Calculated properties

vanadium beryllide (VBe12) in No. 139 | DFT-r2SCAN | electrons outside the atoms per formula unit 13.26